DFT results

| Crystal | Symmetry | Functional | Remark | Energy relative to the P213 structure [meV/atom] |
|---|---|---|---|---|
| CsCl-type cobalt monosilicide | Pm$\bar{3}$m | PW91 | doubtful: it includes the strain energy of another functional's geometry | 213.0 |
| B2 NiSi | Pm-3m | PW91 | doubtful: it includes the strain energy of another functional's geometry | 127.1 |
| ruthenium monosilicide | F$\bar{4}$3m | PET-OMat-S (machine-learned potential) | - | 922.0 |